Computed values

When a N atom occupying an O lattice site paired with a Zr atom occupying a Sc lattice site in cubic scandium oxide in No. 206 (charge 0, C1 symmetry, local vibrational mode: the only one) is calculated with DFT (r2SCAN) (remark: its lab check passed, but had no case like this), the harmonic vibrational frequency is 756 cm⁻¹ and the harmonic frequency ω with nitrogen-15 substituted for the defect's nitrogen-14 atom is 741 cm⁻¹.
We ran r2SCAN+rVV10 on the band of the bend of OH bonded to Si (mixed with the Si-O stretch of OH bonded to Si; motion of the slab's own bonds; one mode per cell) at the reacting site after the step O-Hf(C5H5)(NMe2)2* → O-HfH(C5H5)(NMe2)* + MeN=CH2 (earlier: HfCp(NMe2)3 binds at O-H and loses NMe2 as HNMe2) on α-cristobalite SiO2(101) with 4.9 single silanols per nm² (1.6 nm² cell) (remark: such values missed their lab check in r2SCAN+rVV10; the product may have lower forms) and found that its harmonic frequency is 1000 cm⁻¹.
When the band of the C-H stretch of CH3 bonded to N (the lower in wavenumber of 2 such; 3 modes per cell) at the reacting site after the step Ti(NMe2)4 → Ti(NMe2)3* + NMe2* on clean (111) surface of iridium (slab model with a cell area of 1.0 nm²) is calculated with r2SCAN+rVV10 (remark: such values missed their lab check in r2SCAN+rVV10; the product may have lower forms), the intensity-weighted mean harmonic frequency is 2889 cm⁻¹, the Morse-estimated fundamental ν01 is 2748 cm⁻¹ and the harmonic frequency ω of the deuterated analog (D for H) is 2085 cm⁻¹.
When the band of the Si-N stretch of NH2 bonded to Si (3 modes per cell) at the reacting site before the step N-H* + HfCp(NMe2)3 → N-Hf(C5H5)(NMe2)2* + HNMe2 on β-Si3N4(0001) with surface densities of 6.0 nm⁻² for NH2 and 6.0 nm⁻² for NH (slab model with a cell area of 1.5 nm²) is calculated with DFT (PBEsol) (remark: such values missed their lab check in r2SCAN+rVV10), the intensity-weighted mean harmonic frequency is 827 cm⁻¹.
When the band of the bend of OH bonded to two Hf (the higher in wavenumber of 2 such; one mode per cell) at the reacting site after the step O-H* + ZrCl4 → O-ZrCl3* + HCl on hydroxylated m-HfO2(-111) (2.3 terminal OH and 2.3 μ-OH per nm²) (slab model with a cell area of 1.3 nm²) is calculated with DFT (PBEsol) (remark: such values missed their lab check in r2SCAN+rVV10; the product may have lower forms), the harmonic frequency is 1151 cm⁻¹.
We ran rev-vdW-DF2 on the band of the skeletal bend at Ru bonded to six C and three Mo (one mode per cell) at the reacting site after the step Ru(dmbd)(CO)3 → Ru(dmbd)(CO)2* + CO* (dmbd = 2,3-dimethylbutadiene) on clean (110) surface of molybdenum (slab model with a cell area of 1.1 nm²) (remark: such values missed their lab check in r2SCAN+rVV10; the product may have lower forms) and found that its harmonic frequency is 447 cm⁻¹.
We ran rev-vdW-DF2 on the band of the rock of CH3 bonded to Al and Ru (the higher in wavenumber of 2 such; one mode per cell) at the reacting site after the step AlMe3 → AlMe2* + Me* on bare Ru(0001) (1.0 nm² cell) (remark: such values missed their lab check in r2SCAN+rVV10; the product may have lower forms) and found that its harmonic frequency is 678 cm⁻¹.
We ran HSE06 at r2SCAN's lattice on a Mg atom occupying a Si lattice site paired with a Ti atom occupying a Si lattice site in 4H-silicon carbide in No. 186 (4H polytype, charge -1, C1 symmetry, local vibrational mode: the 2nd highest of 4, mostly of atoms other than the defect's Mg, in a phonon gap) (remark: its lab check passed, but had no case like this) and found that its harmonic vibrational frequency is 702 cm⁻¹.
When the band of the wag of CH2 bonded to C and N (mixed with the umbrella of CH3 bonded to C; 2 modes per cell) at the reacting site before the step O-H* + O-SiH2(NEt2)* → (O)2SiH2* + HNEt2 (earlier: SiH2(NEt2)2 binds at O-H and loses NEt2 as HNEt2) on amorphous InGaZnO4 surface model (OH coverage = 6.9 nm⁻²) (slab model with a cell area of 1.2 nm²) is calculated with DFT (PBEsol) (remark: such values missed their lab check in r2SCAN+rVV10; one small patch, and a learned potential made the glass), the intensity-weighted mean harmonic frequency is 1341 cm⁻¹.
We ran r2SCAN+rVV10 on the band of the O-H stretch of hydrogen-bonded OH bonded to two Al (the higher in wavenumber of 2 such; one mode per cell) at the reacting site before the step O-SiMe3* + Al2Me6 → O-Al2Me5* + SiMe4 (earlier: SiMe3(NMe2) binds at O-H and loses NMe2 as HNMe2) on hydroxylated α-Al2O3(0001) with a bridging OH density of 15.3 nm⁻² (slab model with a cell area of 1.4 nm²) (remark: such values missed their lab check in r2SCAN+rVV10) and found that its harmonic frequency is 3861 cm⁻¹ and its harmonic frequency ω of the deuterated analog (D for H) is 2810 cm⁻¹.
We ran r2SCAN+rVV10 on a gain peak (mostly the umbrella of CH3 bonded to N) in the infrared difference spectrum (after less before, reacting groups only, field normal to the surface, 20 cm-1 line width) of the step SiMe3(NMe2) → SiMe3* + NMe2* on InAs(110), clean surface (slab model with a cell area of 1.6 nm²) (remark: the product may have lower forms) and found that its harmonic frequency is 1439 cm⁻¹.
We ran RPBE at r2SCAN's lattice on a B atom occupying a Mg lattice site in magnesium oxide (charge +1, C3v symmetry, local vibrational mode: the highest of 3, 2-fold degenerate) (remark: its lab check passed, but had no case like this) and found that its harmonic vibrational frequency is 1118 cm⁻¹.
When S at a substitutional site paired with a H interstitial in cubic diamond (carbon) (charge +1, C3v symmetry, local vibrational mode: the highest of 2, mainly a stretch of S-H) is calculated with DFT (r2SCAN), the harmonic vibrational frequency is 3166 cm⁻¹, the wavenumber ν̃ in the harmonic approximation for ²H on the defect's H site is 2267 cm⁻¹ and the harmonic wavenumber ω for ³⁴S labelling of a single ³²S site at a distance of 1.27 Å from the defect H atom is 3164 cm⁻¹.
We ran HSE06 at r2SCAN's lattice on Al on La's site in hexagonal La2O3 in P-3m1 (charge -1, Cs but nearly C3v symmetry, local vibrational mode: the highest of 4) (remark: its lab check passed, but had no case like this) and found that its harmonic vibrational frequency is 686 cm⁻¹.
When the band of the bend of GeH bonded to three Ge (2 modes per cell) beside the reacting site before the step GeH4(g) → GeH3* + H* (at two bonded surface atoms (bare Ge and bare Ge)) on H-terminated Ge(110) (apart from the reaction site) (slab model with a cell area of 1.4 nm²) is calculated with rev-vdW-DF2, the intensity-weighted mean harmonic frequency is 547 cm⁻¹.
When the band of the Si-O stretch of O bonded to Al and Si (mixed with the Al-O stretch of O bonded to Al and Si; one mode per cell) at the reacting site after the step O-H* + SiMe3(NMe2) → O-SiMe3* + HNMe2 on AlN(10-10) passivated with one OH group on every outermost Al and one H atom on every outermost N (slab model with a cell area of 0.9 nm²) is calculated with r2SCAN+rVV10 (remark: the product may have lower forms), the harmonic frequency is 1042 cm⁻¹ and the harmonic frequency ω of the deuterated analog (D for H) is 1045 cm⁻¹.
When the band of the rock of CH3 bonded to C (mixed with the C-C stretch of CH3 bonded to C; the higher in wavenumber of 2 such; 2 modes per cell) at the reacting site after the step N-H* + Hf(NEtMe)4 → N-Hf(NEtMe)3* + HNEtMe on NH2/H-terminated Si(100)-(2×1) (one of each per dimer, all NH2 on the same side of the dimer row) (slab model with a cell area of 1.2 nm²) is calculated with r2SCAN+rVV10 (remark: the product may have lower forms), the intensity-weighted mean harmonic frequency is 1066 cm⁻¹ and the harmonic frequency ω of the deuterated analog (D for H) is 900 cm⁻¹.
We ran rev-vdW-DF2 on the band of the Co-C stretch of C bonded to Co, O and three Rh (mixed with the symmetric Rh-C stretch of C bonded to Co, O and three Rh; the higher in wavenumber of 2 such; one mode per cell) at the reacting site after the step CoCp(CO)2 → Co(C5H5)(CO)* + CO* on bare Rh(111) (1.0 nm² cell) (remark: such values missed their lab check in r2SCAN+rVV10; the product may have lower forms) and found that its harmonic frequency is 513 cm⁻¹.
When a N atom occupying an As lattice site paired with a Si atom occupying a Ga lattice site in gallium arsenide (charge -1, Cs symmetry, local vibrational mode: the highest of 5, shared by the defect's Si and N) is calculated with PBEsol at r2SCAN's lattice, the ω_harm (64-site cell, 1 k-point) is 788 cm⁻¹.
When a Te monovacancy paired with a H interstitial in cadmium telluride (charge +1, C2v symmetry, local vibrational mode: the 2nd highest of 3, a bend or wag of H across its bonds to Cd and Cd) is calculated with DFT (r2SCAN), the harmonic vibrational frequency is 660 cm⁻¹, the ω_harm (64-site cell, 1 k-point) is 664 cm⁻¹ and the wavenumber ν̃ in the harmonic approximation for ²H on the defect's H site is 469 cm⁻¹.
When an Al atom occupying a Zn lattice site paired with a Sn atom occupying a Zn lattice site in zinc oxide (charge +1, Cs symmetry, local vibrational mode: the 4th highest of 7, mostly of atoms other than the defect's Al) is calculated with DFT (r2SCAN) (remark: its lab check passed, but had no case like this; the structure may be metastable in r2SCAN), the harmonic vibrational frequency is 660 cm⁻¹.
We ran rev-vdW-DF2 on the band of the antisymmetric C-H stretch of CH2 bonded to C and Ru (2 modes per cell) at the reacting site after the step Ru(dmbd)(CO)3 → Ru(dmbd)(CO)2* + CO* (dmbd = 2,3-dimethylbutadiene) on clean (110) surface of tungsten (slab model with a cell area of 1.1 nm²) (remark: such values missed their lab check in r2SCAN+rVV10; the product may have lower forms) and found that its intensity-weighted mean harmonic frequency is 3117 cm⁻¹.
When Mn on Ga's site next to interstitial Be in wurtzite GaN in P63mc (charge +1, Cs symmetry, local vibrational mode: the 3rd highest of 7, mostly of atoms other than the defect's Be, in a phonon gap) is calculated with RPBE at r2SCAN's lattice (remark: its lab check passed, but had no case like this), the harmonic vibrational frequency is 500 cm⁻¹.
When a H interstitial paired with a H interstitial in fluorite calcium fluoride (charge 0, D3d symmetry, local vibrational mode: the highest of 3, mainly a stretch of H-H) is calculated with RPBE at r2SCAN's lattice, the harmonic vibrational frequency is 4533 cm⁻¹.